Computed values

Task: estimate the PBE result for Ca4Ni3B4N4 (space group P-42m, No. 111).
Answer: magnetic moment 0.0 μB/atom

Q: What does r2SCAN+rVV10 give for RbAgSe (space group P4/nmm, No. 129)?
A: The magnetic moment is 0.0 μB/atom.